Simulation summary

monoclinic HfO2 [P21/c], Al on Hf's site next to F on O's site, in its lowest form at each charge | HSE06 (remark: not checked against measurements) | P$_{min}$ (q = 0), lowest principal value of the elastic dipole tensor P$_{ij}$ (P > 0 for expansion): -10.5 eV | intermediate principal elastic dipole component, charge 0 (sign convention: positive = expansive): -5.0 eV | largest principal value of the elastic dipole tensor in charge state 0 (positive for lattice expansion): 0.6 eV
monoclinic Ga$_{2}$O$_{3}$, $\mathrm{F_{O}}$-$\mathrm{N_{O}}$ associate, in its lowest form at each charge | r2SCAN (remark: not checked against measurements) | P$_{min}$ (q = 0), lowest principal value of the elastic dipole tensor P$_{ij}$ (P > 0 for expansion): 3.9 eV | intermediate principal elastic dipole component, charge 0 (sign convention: positive = expansive): 5.1 eV | largest principal value of the elastic dipole tensor in charge state 0 (positive for lattice expansion): 5.2 eV
cubic diamond (C), $\mathrm{Tc_{C}}$ center, in its lowest form at each charge | HSE06 | P$_{min}$ (q = 0), lowest principal value of the elastic dipole tensor P$_{ij}$ (P > 0 for expansion): 36.1 eV | intermediate principal elastic dipole component, charge 0 (sign convention: positive = expansive): 36.1 eV | largest principal value of the elastic dipole tensor in charge state 0 (positive for lattice expansion): 42.2 eV
AlN, $\mathrm{B_{Al}}$-$\mathrm{Mg_{Al}}$ associate, in its lowest form at each charge | DD-r²SCAN (remark: not checked against measurements) | lowest principal value of the elastic dipole tensor for q = -1, E$_{F}$ = E$_{VBM}$ (positive = expansive): -13.8 eV | elastic dipole P$_{mid}$ (intermediate eigenvalue, positive for outward expansion of the crystal), charge -1, E$_{F}$ = VBM: -4.0 eV | maximum eigenvalue of the elastic dipole tensor P$_{ij}$ for q = -1 and E$_{F}$ = E$_{VBM}$ (positive = expansive): -1.6 eV
monoclinic O$_{2}$Zr [P2$_{1}$/c, #14], $\mathrm{O_{i}}$ center, in its lowest form at each charge | HSE06 (remark: not checked against measurements) | lowest principal value of the elastic dipole tensor for q = +2, E$_{F}$ = E$_{VBM}$ (positive = expansive): 3.3 eV | elastic dipole P$_{mid}$ (intermediate eigenvalue, positive for outward expansion of the crystal), charge +2, E$_{F}$ = VBM: 7.9 eV | maximum eigenvalue of the elastic dipole tensor P$_{ij}$ for q = +2 and E$_{F}$ = E$_{VBM}$ (positive = expansive): 10.0 eV
4H-SiC [P63mc], Se on Si's site next to a vacancy of Si, in the lowest form on its migration path | r2SCAN (remark: a rival form or path lies close; not checked against measurements) | lowest principal value of the elastic dipole tensor for q = -2, E$_{F}$ = E$_{VBM}$ (positive = expansive): -7.7 eV | elastic dipole P$_{mid}$ (intermediate eigenvalue, positive for outward expansion of the crystal), charge -2, E$_{F}$ = VBM: 3.1 eV | maximum eigenvalue of the elastic dipole tensor P$_{ij}$ for q = -2 and E$_{F}$ = E$_{VBM}$ (positive = expansive): 10.7 eV
GaN, $\mathrm{Pd_{Ga}}$ center, in its lowest form at each charge | r2SCAN (remark: not checked against measurements) | lowest principal value of the elastic dipole tensor for q = +1, E$_{F}$ = E$_{VBM}$ (positive = expansive): 0.2 eV | elastic dipole P$_{mid}$ (intermediate eigenvalue, positive for outward expansion of the crystal), charge +1, E$_{F}$ = VBM: 9.4 eV | maximum eigenvalue of the elastic dipole tensor P$_{ij}$ for q = +1 and E$_{F}$ = E$_{VBM}$ (positive = expansive): 9.4 eV
anatase O$_{2}$Ti, $\mathrm{Y_{Ti}}$-$\mathrm{H_{i}}$ associate, in its lowest form at each charge | r2SCAN (remark: not checked against measurements) | P$_{min}$ (q = 0), lowest principal value of the elastic dipole tensor P$_{ij}$ (P > 0 for expansion): 17.8 eV | intermediate principal elastic dipole component, charge 0 (sign convention: positive = expansive): 20.4 eV | largest principal value of the elastic dipole tensor in charge state 0 (positive for lattice expansion): 27.2 eV
Si, $\mathrm{Ta_{i}}$ center, in the lowest form on its migration path | PBEsol (remark: the same calculation in r2SCAN missed its lab check) | P$_{min}$ (q = 0), lowest principal value of the elastic dipole tensor P$_{ij}$ (P > 0 for expansion): 2.5 eV | intermediate principal elastic dipole component, charge 0 (sign convention: positive = expansive): 2.5 eV | largest principal value of the elastic dipole tensor in charge state 0 (positive for lattice expansion): 3.1 eV
θ-Al$_{2}$O$_{3}$, $\mathrm{F_{O}}$-$\mathrm{V_{O}}$ associate, in the lowest form on its migration path | PBEsol (remark: the pair may not be bound; a rival form or path lies close; not checked against measurements) | lowest principal value of the elastic dipole tensor for q = +3, E$_{F}$ = E$_{VBM}$ (positive = expansive): -0.7 eV | elastic dipole P$_{mid}$ (intermediate eigenvalue, positive for outward expansion of the crystal), charge +3, E$_{F}$ = VBM: 4.8 eV | maximum eigenvalue of the elastic dipole tensor P$_{ij}$ for q = +3 and E$_{F}$ = E$_{VBM}$ (positive = expansive): 14.4 eV
zinc-blende SiGe [F-43m], B on Si's site next to a vacancy of Si, an ordered alloy, in its lowest form at each charge | HSE06 (remark: the spin is unsure; the pair may not be bound; not checked against measurements) | lowest principal value of the elastic dipole tensor for q = -2, E$_{F}$ = E$_{VBM}$ (positive = expansive): -17.4 eV | elastic dipole P$_{mid}$ (intermediate eigenvalue, positive for outward expansion of the crystal), charge -2, E$_{F}$ = VBM: -15.6 eV | maximum eigenvalue of the elastic dipole tensor P$_{ij}$ for q = -2 and E$_{F}$ = E$_{VBM}$ (positive = expansive): -10.6 eV
zircon-type HfO$_{4}$Si, $\mathrm{V_{O}}$ center, in its lowest form at each charge | HSE06 (remark: not checked against measurements) | P$_{min}$ (q = 0), lowest principal value of the elastic dipole tensor P$_{ij}$ (P > 0 for expansion): -8.2 eV | intermediate principal elastic dipole component, charge 0 (sign convention: positive = expansive): -3.8 eV | largest principal value of the elastic dipole tensor in charge state 0 (positive for lattice expansion): -3.2 eV